SnGe4C in I-4m2, (100) surface, 3.8 Å film, hydrogen-capped by DFT-r2SCAN -> ionization potential 4.17 eV
(010)-oriented monoclinic YSbS₃ surface in P2₁/m, #11, 6.1 Å film by r2SCAN+SOC (remark: doubtful: it includes the strain energy of another functional's geometry) -> surface energy 0.61 J/m²
(112̄0)-oriented hexagonal CaHSBr surface in P6₃mc, #186, 4.3 Å film by DFT-HSE06 -> electron affinity 2.26 eV
(100)-oriented monoclinic Mn₂Pd₆Ag surface in C2/m, #12, 8.2 Å film by PET-OMat-S (machine-learned potential) (remark: not the ground state) -> surface energy 1.57 J/m²
monoclinic K₄NaLiP₂ in C2/m, #12 by DFT-PBEsol -> energy of formation -0.30 eV per atom
Ca2Ir5B4 in Fmmm by r2SCAN+SOC -> density of states within about 0.4 eV of the Fermi level 0.317 states/eV per atom
(100)-oriented tetragonal Lu₂Au₂In surface in P4/mbm, #127, 7.7 Å film by HISS (remark: doubtful: it includes the strain energy of another functional's geometry) -> surface energy 1.41 J/m²
MnB₄, (010)-oriented film, about 11 Å thick, with C for the outermost B by HISS (remark: doubtful) -> net moment 0.30 μB per atom
tetragonal CoAl₅ in I4/mcm, #140, neutral V(Al) center (9-fold site), 24-atom cell, Al-rich by DFT-r2SCAN -> defect formation energy 1.18 eV
BaAgHgGa3 in P63/mmc by PET-MAD-S 1.6 (machine-learned potential) -> energy of formation -0.25 eV per atom
orthorhombic SrAgIn₂ in Cmcm, #63, neutral In(Sr) center, 32-atom cell, from the pure elements by DFT-r2SCAN -> defect formation energy 1.71 eV
cubic TiCu₂ in Fd3̄m, #227, Mn(Cu) center, 1 in 16 by DFT-r2SCAN (remark: doubtful) -> net spin moment of the cell 17.64 μB